Simulation summary

## Si-site Sn at the (011) twin boundary in the C54 phase of TiSi2, substituting for Si 1.1 Å from the boundary plane, one solute atom per 1.13 nm², with a the shortest axis and c the longest
r2SCAN results
remark: not checked against measurements
solute binding energy relative to a substitutional site in bulk TiSi2, negative if bound: 0.22 eV